DFT results

At the DFT-r2SCAN level, mu-phase Ni7Ta6 shows a volume per atom of 13.6 A^3/atom.